{"compound": "near-interfacial V_O defect containing 2 added H atoms, a-HfO2 on a-InGaZn4O7", "system": "d_int = 0.9 Å (in a-InGaZn4O7, from interface #2)", "method": "HSE", "remark": "one site in one model; the passivant doesn't stay bonded at the defect; the defect moves or rebonds away from this site; its depth differs with its charge; this method missed its lab check", "isotropic 115In hyperfine splitting constant of the atom bearing the most spin density, in the +3 charge state [MHz]": 3483.3}